trigonal S<sub>4</sub>Te<sub>2</sub>W<sub>3</sub> (P3m1, No. 156)
functional: r²SCAN+rVV10
average QTAIM atomic volume of W: 14.0 Å³
average QTAIM atomic volume of Te: 28.1 Å³
average QTAIM atomic volume of S: 22.6 Å³

tetragonal Ge<sub>2</sub>IrPtSr (P4/nmm, No. 129)
functional: r²SCAN
average QTAIM atomic volume of Sr: 17.2 Å³
average QTAIM atomic volume of Ir: 22.2 Å³
average QTAIM atomic volume of Pt: 24.7 Å³
average QTAIM atomic volume of Ge: 15.8 Å³

tetragonal CoNi<sub>4</sub>V<sub>3</sub> (I4/mmm, No. 139)
functional: r²SCAN
average QTAIM atomic volume of V: 9.8 Å³
average QTAIM atomic volume of Co: 11.4 Å³
average QTAIM atomic volume of Ni: 12.3 Å³

hexagonal Ni<sub>6</sub>SiSn<sub>2</sub> (P-62m, No. 189)
functional: r²SCAN
average QTAIM atomic volume of Ni: 12.4 Å³
average QTAIM atomic volume of Sn: 17.3 Å³
average QTAIM atomic volume of Si: 9.6 Å³